Computed values

Ta2C (P-31m), (10-10) surface, 7.8 Å film | DFT-PBEsol | theoretical electronic band gap 0.00 eV; vs measured: bulk Ta2C (hexagonal L'3 type, P63/mmc): band gap = 0 eV (a metal, no gap)
TaRh2 (Pnma), (001) surface, 8.2 Å film | DFT-PBEsol | specific surface energy 2.53 J/m²
rhombohedral La2AsBi (#166) | r2SCAN+SOC | DOS within ~0.2 eV of EF 0.142 states/eV per atom
cubic AgCu4Sn (#216), Sb-on-Sn substitution, 1 out of 4 | DFT-PBEsol | DOS within ~0.4 eV of EF 0.343 states/eV per atom
trigonal Au3Ag9Sn4 (#156), Pd-on-Ag substitution (site 4 of 9), Pd doping level: 2.78% | optPBE-vdW (remark: doubtful) | DOS within ~0.4 eV of EF 0.353 states/eV per atom
trigonal TiPt4Se10 (#164), neutral Pt self-interstitial, pure-element reservoirs, 45-atom supercell | r2SCAN+D3(BJ) | ΔEf 0.82 eV
rhombohedral Mg2Cd3S5 (#160), neutral Mg monovacancy (site 1 of 2), pure-element reservoirs, 30-atom supercell | DFT (r2SCAN) | ΔEf 6.49 eV
monoclinic Ta2Mo2SSe7 (#6), Te-on-Se substitution (site 4 of 7), 1 out of 14 | optB88-vdW | DOS within ~0.4 eV of EF 0.547 states/eV per atom
(100)-oriented tetragonal U2Pt2In surface (#127), slab thickness = 7.7 Å | hybrid DFT (HSE06) (remark: not the ground state) | DOS within ~0.2 eV of EF 0.648 states/eV per atom | spin polarization around the Fermi energy 16.71 % | maximum local spin moment 2.585 Bohr magnetons
TaMn, (110)-cut slab, thickness ≈ 13 Å, Fe substituted for the outermost Mn | hybrid DFT (HSE06) (remark: doubtful) | work function Φ 4.83 eV
rhombohedral Sb2STe2 (#166), atomically thin sheet, 1-layer | r2SCAN+D3(BJ) | harmonic mean of the directional hole effective masses 0.256 m_0
Mg3Ag4Al (R-3m), neutral Mg-on-Al antisite, 32-atom cell, from the pure elements | hybrid DFT (HSE06) (remark: doubtful: it includes the strain energy of another functional's geometry) | ΔEf -0.12 eV
HMnCl3 (P-1) | DFT (LDA) (remark: not the ground state) | maximum local spin moment 4.578 Bohr magnetons
monoclinic HfTe2Cl2 (#12) | hybrid DFT (HSE06) | DOS within ~0.2 eV of EF 0.164 states/eV per atom
LaAuGaAl2, (100)-cut slab, ~9 Å thick ({100} of the parent tetragonal lattice), outermost Al replaced by In | DFT-PBEsol | mean nearest-neighbour distance 2.712 Å | distance between the outermost atomic planes 7.556 Å | nearest-neighbor distance between a substituted site and the rest of the film 2.740 Å
monoclinic VPt3SSe7 (#6) | PBEsol+DMFT | maximum long-time d-shell magnetic moment in the paramagnetic phase 1.744 Bohr magnetons | max. instantaneous d moment 2.316 Bohr magnetons